| Formula | Symmetry | Method | Result |
|---|---|---|---|
| hexagonal Zr2RuGa3 | #194 | r2SCAN | unscreened plasma energy of free electrons 2.43 eV; least unscreened plasma energy over polarisations 1.96 eV; lowest plasmon 17.30 eV; sunlight absorbed by an opaque piece 46 %; daylight through a 10 nm film 23 %; width of hyperbolic range 0.00 eV |
| orthorhombic Mg2HfZr4 | #65 | r2SCAN | unscreened plasma energy of free electrons 3.48 eV; least unscreened plasma energy over polarisations 2.34 eV; lowest plasmon 15.45 eV; plasmonic quality −ε1/ε2 at 633 nm 0.42; sunlight absorbed by an opaque piece 34 %; daylight through a 10 nm film 23 % |
| hexagonal Zr3Pd3Al2 | #193 | r2SCAN | unscreened plasma energy of free electrons 2.84 eV; least unscreened plasma energy over polarisations 2.25 eV; lowest plasmon 15.45 eV; sunlight absorbed by an opaque piece 42 %; daylight through a 10 nm film 19 %; width of hyperbolic range 0.00 eV |
| Sc4MgPd5 | P4/mmm | r2SCAN | unscreened plasma energy of free electrons 5.71 eV; least unscreened plasma energy over polarisations 5.19 eV; lowest plasmon 10.77 eV; plasmonic quality −ε1/ε2 at 633 nm 1.0; sunlight absorbed by an opaque piece 35 %; daylight through a 10 nm film 53 % |
| NiRh5Se8 | F-43m | r2SCAN | unscreened plasma energy of free electrons 2.32 eV; lowest plasmon 20.33 eV; sunlight absorbed by an opaque piece 50 %; daylight through a 10 nm film 26 %; mean interband ε2 from 800 to 2500 nm 20 |
| tetragonal Ca2Rh5AlB2 | #127 | r2SCAN | unscreened plasma energy of free electrons 3.73 eV; least unscreened plasma energy over polarisations 3.44 eV; lowest plasmon 13.18 eV; sunlight absorbed by an opaque piece 46 %; daylight through a 10 nm film 32 %; width of hyperbolic range 0.00 eV |
| Mg14NiSn | P-6m2 | r2SCAN | unscreened plasma energy of free electrons 4.54 eV; least unscreened plasma energy over polarisations 4.47 eV; lowest plasmon 11.62 eV; plasmonic quality −ε1/ε2 at 633 nm 1.3; sunlight absorbed by an opaque piece 18 %; daylight through a 10 nm film 16 % |
| orthorhombic La3Ir2Pt2Si4 | #71 | r2SCAN | unscreened plasma energy of free electrons 2.85 eV; least unscreened plasma energy over polarisations 2.37 eV; lowest plasmon 15.00 eV; sunlight absorbed by an opaque piece 51 %; daylight through a 10 nm film 36 %; width of hyperbolic range 0.00 eV |
| SrRuGe3 | I4mm | r2SCAN | unscreened plasma energy of free electrons 3.99 eV; least unscreened plasma energy over polarisations 3.79 eV; lowest plasmon 15.52 eV; plasmonic quality −ε1/ε2 at 633 nm 0.43; sunlight absorbed by an opaque piece 40 %; daylight through a 10 nm film 31 % |
| hexagonal NbVP | #189 | r2SCAN | unscreened plasma energy of free electrons 1.94 eV; least unscreened plasma energy over polarisations 1.73 eV; lowest plasmon 21.64 eV; sunlight absorbed by an opaque piece 38 %; daylight through a 10 nm film 13 %; width of hyperbolic range 0.00 eV |
| Sr2Ni3AgAs4 | P-4m2 | r2SCAN | unscreened plasma energy of free electrons 3.76 eV; least unscreened plasma energy over polarisations 2.96 eV; lowest plasmon 15.00 eV; plasmonic quality −ε1/ε2 at 633 nm 0.70; sunlight absorbed by an opaque piece 44 %; daylight through a 10 nm film 59 % |
| hexagonal Sc6RhSb2 | #189 | r2SCAN | unscreened plasma energy of free electrons 2.01 eV; least unscreened plasma energy over polarisations 1.42 eV; lowest plasmon 14.78 eV; sunlight absorbed by an opaque piece 51 %; daylight through a 10 nm film 41 %; width of hyperbolic range 0.00 eV |
| orthorhombic La2Sn3Bi3 | #47 | r2SCAN+rVV10 | unscreened plasma energy of free electrons 6.39 eV; least unscreened plasma energy over polarisations 5.70 eV; lowest plasmon 13.00 eV; plasmonic quality −ε1/ε2 at 633 nm 0.50; sunlight absorbed by an opaque piece 27 %; daylight through a 10 nm film 20 % |
| tetragonal CaNiIn6 | #123 | r2SCAN | unscreened plasma energy of free electrons 5.08 eV; least unscreened plasma energy over polarisations 4.87 eV; lowest plasmon 11.84 eV; plasmonic quality −ε1/ε2 at 633 nm 0.06; sunlight absorbed by an opaque piece 34 %; daylight through a 10 nm film 14 % |
| hexagonal ScNbRh6 | #187 | r2SCAN | unscreened plasma energy of free electrons 5.02 eV; least unscreened plasma energy over polarisations 4.93 eV; lowest plasmon 10.28 eV; sunlight absorbed by an opaque piece 36 %; daylight through a 10 nm film 10 %; width of hyperbolic range 0.00 eV |
| monoclinic Sc4GeAsSe2 | #10 | r2SCAN | unscreened plasma energy of free electrons 3.71 eV; least unscreened plasma energy over polarisations 3.58 eV; lowest plasmon 17.73 eV; sunlight absorbed by an opaque piece 60 %; daylight through a 10 nm film 38 %; width of hyperbolic range 0.00 eV |
| HfVN | P4/nmm | r2SCAN | unscreened plasma energy of free electrons 4.75 eV; least unscreened plasma energy over polarisations 4.64 eV; lowest plasmon 18.65 eV; sunlight absorbed by an opaque piece 47 %; daylight through a 10 nm film 34 %; width of hyperbolic range 0.00 eV |
| monoclinic Mg2Ag3Sn | #10 | r2SCAN | unscreened plasma energy of free electrons 5.16 eV; least unscreened plasma energy over polarisations 4.57 eV; lowest plasmon 9.30 eV; plasmonic quality −ε1/ε2 at 633 nm 0.66; sunlight absorbed by an opaque piece 26 %; daylight through a 10 nm film 16 % |
| tetragonal SrNi2Ge2 | #139 | r2SCAN | unscreened plasma energy of free electrons 5.18 eV; least unscreened plasma energy over polarisations 4.66 eV; lowest plasmon 14.49 eV; sunlight absorbed by an opaque piece 45 %; daylight through a 10 nm film 36 %; width of hyperbolic range 0.00 eV |
| orthorhombic Y3Ga2Sn2 | #71 | r2SCAN | unscreened plasma energy of free electrons 3.31 eV; least unscreened plasma energy over polarisations 2.72 eV; lowest plasmon 13.77 eV; sunlight absorbed by an opaque piece 51 %; daylight through a 10 nm film 22 %; width of hyperbolic range 0.00 eV |
| orthorhombic V4CrRu | #65 | r2SCAN | unscreened plasma energy of free electrons 5.40 eV; least unscreened plasma energy over polarisations 4.84 eV; lowest plasmon 10.65 eV; sunlight absorbed by an opaque piece 36 %; daylight through a 10 nm film 11 %; width of hyperbolic range 0.00 eV |
| CrMn2CoN | P4/mmm | r2SCAN | unscreened plasma energy of free electrons 3.50 eV; least unscreened plasma energy over polarisations 2.84 eV; lowest plasmon 12.33 eV; sunlight absorbed by an opaque piece 50 %; daylight through a 10 nm film 25 %; width of hyperbolic range 0.00 eV |
| Y3Pd2Ga9 | Immm | r2SCAN | unscreened plasma energy of free electrons 2.89 eV; least unscreened plasma energy over polarisations 2.69 eV; lowest plasmon 14.49 eV; sunlight absorbed by an opaque piece 40 %; daylight through a 10 nm film 15 %; width of hyperbolic range 0.00 eV |
| monoclinic Cu3Ag | #12 | r2SCAN | unscreened plasma energy of free electrons 8.65 eV; least unscreened plasma energy over polarisations 8.49 eV; plasmonic quality −ε1/ε2 at 633 nm 1.7; sunlight absorbed by an opaque piece 18 %; daylight through a 10 nm film 44 %; width of hyperbolic range 0.00 eV |